DFT results

formula	symmetry	functional	theoretical least direct gap [eV]
IrTiScO6	P-31c	HSE06	1.17